DFT results

TiN(100) surface carrying 2.8 adsorbed sulfur atoms per nm², with no adsorbates beforehand, cell area 0.71 nm² by r2SCAN+rVV10 (remark: a rebuilt layer, which a real surface needn't reach; from a provisional projection) → mean S-Ti ICOHP for added S bonded to 1 Ti -7.02 eV, mean S-Ti bond order (ICOBI) for added S bonded to 1 Ti 1.96